DFT results

crystal  system  theory  remark  result
amorphous Ga2O3  O atom (bonded to 3 Ga; 2.50 Å from the defect) at interstitial H (charge +1; as a hydroxyl; nearest metals Ga at 2.4 Å, Ga at 2.5 Å, Ga at 2.8 Å, Ga at 3.3 Å and Ga at 3.3 Å)  LAK on r²SCAN geometries  such values missed their lab check; a learned potential made the glass; includes a lasting rearrangement of the glass  ¹⁷O quadrupole coupling constant (C_Q) 5.45 MHz
low-density non-crystalline InGaZnO4 (mass density 5.53 g/cm³)  O atom (bonded to 1 In, 1 Ga and 1 Zn; to 1 In, 1 Ga and 2 Zn without the defect; 2.73 Å from the defect) at an O vacancy (charge +2; the missing O was bonded to 2 In and 1 Ga; nearest metals In at 2.4 Å, In at 2.5 Å, Ga at 2.9 Å, Ga at 3.0 Å and Zn at 3.1 Å)  LAK on r²SCAN geometries  such values missed their lab check; a learned potential made the glass  ¹⁷O quadrupole coupling constant (C_Q) 4.40 MHz
amorphous InGaZnO_x (In/Ga/Zn molar ratio 1/3/2)  O atom (bonded to 1 In and 2 Ga at 1.86 to 2.18 Å), pristine structure from quench run 3  r²SCAN  such values missed their lab check; a learned potential made the glass  ¹⁷O quadrupole coupling constant (C_Q) 4.54 MHz; electric field gradient asymmetry parameter 0.33
amorphous InGaZnO_x (In/Ga/Zn molar ratio 1/4/1)  O atom (bonded to 3 Ga at 1.83 to 2.16 Å), pristine structure from quench run 1  r²SCAN  such values missed their lab check; a learned potential made the glass  ¹⁷O quadrupole coupling constant (C_Q) -4.54 MHz; electric field gradient asymmetry parameter 0.66
amorphous InGaZnO_x (In/Ga/Zn molar ratio 4/2/3)  O atom (bonded to 2 In, 2 Ga and 1 Zn; 3.41 Å from the defect) at interstitial H (charge +1; as a hydroxyl; nearest metals Ga at 2.5 Å, In at 2.5 Å, In at 2.6 Å, Ga at 2.7 Å and In at 2.8 Å)  LAK on r²SCAN geometries  such values missed their lab check; a learned potential made the glass  ¹⁷O quadrupole coupling constant (C_Q) -2.60 MHz
amorphous In-Ga oxide (In:Ga = 2:1)  O atom (bonded to 4 In at 2.13 to 2.25 Å), defect-free, quenched sample 2  LAK on r²SCAN geometries  such values missed their lab check; a learned potential made the glass  ¹⁷O quadrupole coupling constant (C_Q) -2.24 MHz
amorphous InGaZnO_x (In/Ga/Zn molar ratio 3/1/1)  O atom (bonded to 2 Ga and 1 Zn; 2.60 Å from the defect) at an O vacancy (charge +2; the missing O was bonded to 2 In and 2 Zn; nearest metals Zn at 2.2 Å, In at 2.4 Å, In at 2.5 Å, Zn at 2.7 Å and Ga at 3.4 Å)  LAK on r²SCAN geometries  such values missed their lab check; a learned potential made the glass  ¹⁷O quadrupole coupling constant (C_Q) 5.35 MHz
amorphous In-Ga-Zn oxide (In:Ga:Zn = 10:1:1)  O atom (bonded to 3 In; 3.46 Å from the defect) at an O vacancy (charge 0; the missing O was bonded to 4 In; nearest metals In at 1.9 Å, In at 2.1 Å, In at 2.3 Å, In at 2.3 Å and In at 3.4 Å)  r²SCAN  such values missed their lab check; a learned potential made the glass  ¹⁷O quadrupole coupling constant (C_Q) 4.52 MHz; electric field gradient asymmetry parameter 0.18
amorphous Ga-Zn-O with Ga:Zn = 1:2  O atom (bonded to 2 Ga and 1 Zn at 1.81 to 1.98 Å), pristine structure from quench run 2  HSE06 on r²SCAN geometries  such values missed their lab check; a learned potential made the glass  ¹⁷O quadrupole coupling constant (C_Q) 5.59 MHz
amorphous InGaZnO_x (In/Ga/Zn molar ratio 5/1/6)  O atom (bonded to 2 In and 2 Zn; 3.60 Å from the defect) at an O vacancy (charge 0; the missing O was bonded to 3 In; nearest metals In at 1.3 Å, In at 2.2 Å, In at 3.0 Å, Zn at 3.3 Å and In at 3.3 Å)  LAK on r²SCAN geometries  such values missed their lab check; a learned potential made the glass; includes a lasting rearrangement of the glass  ¹⁷O quadrupole coupling constant (C_Q) -1.10 MHz
amorphous InGaZnO_x (In/Ga/Zn molar ratio 2/2/1)  O atom (bonded to 1 In, 1 Ga and 1 Zn; 3.01 Å from the defect) at interstitial H (charge -1; as H on metal; nearest metals Ga at 1.6 Å, In at 2.7 Å, Zn at 2.8 Å, In at 3.1 Å and Ga at 3.5 Å)  LAK on r²SCAN geometries  such values missed their lab check; a learned potential made the glass; usually not the lowest form at this charge; includes a lasting rearrangement of the glass  ¹⁷O quadrupole coupling constant (C_Q) 4.74 MHz
amorphous In-Zn oxide (In:Zn = 2:1)  O atom (bonded to 3 In and 1 Zn at 2.07 to 2.33 Å), defect-free, quenched sample 2  HSE06 on r²SCAN geometries  such values missed their lab check; a learned potential made the glass  ¹⁷O quadrupole coupling constant (C_Q) -2.72 MHz
In2O3 with an amorphous structure  O atom (bonded to 4 In; 3.73 Å from the defect) at interstitial H (charge -1; as a hydroxyl; nearest metals In at 2.6 Å, In at 2.7 Å, In at 2.7 Å, In at 3.2 Å and In at 3.2 Å)  HSE06 on r²SCAN geometries  such values missed their lab check; a learned potential made the glass; it may ionize in a larger cell; metals trap two of the electrons, and in HSE06 such forms are almost never as stable as charge +1; includes a lasting rearrangement of the glass  ¹⁷O quadrupole coupling constant (C_Q) 1.66 MHz
amorphous InGaZnO_x (In/Ga/Zn molar ratio 3/2/1)  O atom (bonded to 1 In and 2 Ga; 3.32 Å from the defect) at an O vacancy (charge 0; the missing O was bonded to 3 In and 1 Ga; nearest metals In at 1.4 Å, Ga at 2.1 Å, In at 2.3 Å, In at 2.6 Å and Zn at 3.3 Å)  HSE06 on r²SCAN geometries  such values missed their lab check; a learned potential made the glass; it may ionize in a larger cell  ¹⁷O quadrupole coupling constant (C_Q) 6.17 MHz
amorphous InGaZnO_x (In/Ga/Zn molar ratio 1/2/1)  O atom (bonded to 1 In and 2 Ga; 3.25 Å from the defect) at an O vacancy holding one H (charge -1; as H on metal; the missing O was bonded to 1 In and 2 Ga; nearest metals In at 1.6 Å, Ga at 1.7 Å, Ga at 2.0 Å, Zn at 3.4 Å and In at 3.8 Å)  LAK on r²SCAN geometries  such values missed their lab check; a learned potential made the glass; metals trap two of the electrons, and in HSE06 such forms are almost never as stable as charge +1  ¹⁷O quadrupole coupling constant (C_Q) 4.37 MHz
amorphous InGaZnO_x (In/Ga/Zn molar ratio 4/1/1)  O atom (bonded to 3 In; 3.08 Å from the defect) at interstitial H (charge +1; as a hydroxyl; nearest metals In at 2.7 Å, In at 2.8 Å, In at 2.9 Å, In at 3.0 Å and In at 3.1 Å)  r²SCAN  such values missed their lab check; a learned potential made the glass; includes a lasting rearrangement of the glass  ¹⁷O quadrupole coupling constant (C_Q) 4.79 MHz; electric field gradient asymmetry parameter 0.62
amorphous In-Ga-Zn oxide (In:Ga:Zn = 1:1:4)  O atom (bonded to 1 In and 2 Zn; 3.11 Å from the defect) at interstitial H (charge -1; as a hydroxyl; nearest metals Zn at 2.2 Å, Zn at 2.3 Å, In at 2.5 Å, Zn at 2.7 Å and Zn at 2.9 Å)  r²SCAN  such values missed their lab check; a learned potential made the glass; metals trap two of the electrons, and in HSE06 such forms are almost never as stable as charge +1; includes a lasting rearrangement of the glass  ¹⁷O quadrupole coupling constant (C_Q) 3.75 MHz; electric field gradient asymmetry parameter 0.39
amorphous InGaZnO_x (In/Ga/Zn molar ratio 2/1/1)  O atom (bonded to 3 In; 3.04 Å from the defect) at an O vacancy (charge 0; the missing O was bonded to 3 In; nearest metals In at 1.7 Å, In at 1.9 Å, In at 2.3 Å, In at 3.1 Å and Ga at 3.3 Å)  r²SCAN  such values missed their lab check; a learned potential made the glass  ¹⁷O quadrupole coupling constant (C_Q) 3.82 MHz; electric field gradient asymmetry parameter 0.47
amorphous InGaZnO_x (In/Ga/Zn molar ratio 1/1/2)  O atom (bonded to 2 Ga and 2 Zn at 1.81 to 2.44 Å), pristine structure from quench run 2  r²SCAN with semicore states  such values missed their lab check; a learned potential made the glass  ¹⁷O quadrupole coupling constant (C_Q) -2.87 MHz
amorphous In-Zn-O with In:Zn = 1:2  O atom (bonded to 3 In and 2 Zn at 2.06 to 2.54 Å), pristine structure from quench run 2  r²SCAN  such values missed their lab check; a learned potential made the glass  ¹⁷O quadrupole coupling constant (C_Q) -1.40 MHz; electric field gradient asymmetry parameter 0.74
amorphous Ga-Zn-O with Ga:Zn = 1:1  O atom (bonded to 1 Ga and 2 Zn at 1.76 to 1.97 Å), pristine structure from quench run 2  r²SCAN with semicore states  such values missed their lab check; a learned potential made the glass  ¹⁷O quadrupole coupling constant (C_Q) 4.35 MHz
amorphous In-Zn-O with In:Zn = 1:1  O atom (bonded to 1 In and 3 Zn; 3.03 Å from the defect) at an O vacancy (charge 0; the missing O was bonded to 1 In and 3 Zn; nearest metals In at 1.5 Å, Zn at 1.7 Å, Zn at 2.4 Å, Zn at 2.4 Å and In at 3.4 Å)  LAK on r²SCAN geometries  such values missed their lab check; a learned potential made the glass  ¹⁷O quadrupole coupling constant (C_Q) -2.31 MHz
amorphous In-Ga-O with In:Ga = 3:1  O atom (bonded to 4 In at 2.07 to 2.33 Å), pristine structure from quench run 1  r²SCAN with semicore states  such values missed their lab check; a learned potential made the glass  ¹⁷O quadrupole coupling constant (C_Q) 2.31 MHz
amorphous Ga-Zn-O with Ga:Zn = 1:5  O atom (bonded to 3 Zn; 3.45 Å from the defect) at an O vacancy holding two H (charge +2; as one H on metal and a hydroxyl; the missing O was bonded to 4 Zn; nearest metals Zn at 2.1 Å, Zn at 2.2 Å, Zn at 2.3 Å, Zn at 2.8 Å and Zn at 3.7 Å)  HSE06 on r²SCAN geometries  such values missed their lab check; a learned potential made the glass  ¹⁷O quadrupole coupling constant (C_Q) 3.29 MHz